Calculated properties

Crystal; System; Theory; Remark; Average length of the stretching bonds [Å]; Longitudinal Cartesian force constant between the bonded atoms [eV/Å²]
hydroxylated α-cristobalite SiO2(101) (single silanols, 4.9 OH/nm²); band of the symmetric C-H stretch of CH2 bonded to two C (2 modes per cell) at the reacting site after the step O-H* + SiMe3(NC4H8) → O-SiMe2(NC4H8)* + CH4, in-plane cell area of 1.6 nm²; r2SCAN+rVV10; the product may have lower forms; 1.092; 30.2
amorphous InGaZnO4 with a surface OH density of 6.9 nm⁻²; band of the antisymmetric Zn-O stretch of O bonded to Hf and two Zn (one mode per cell) at the reacting site before the step O-HfCl3* + H2O → O-HfCl2(OH)* + HCl (earlier: HfCl4 binds at O-H and loses Cl as HCl), in-plane cell area of 1.2 nm²; r2SCAN+rVV10; "one small patch, and a learned potential made the glass; other bonds also changed, which the equation doesn't show"; 1.976; 5.5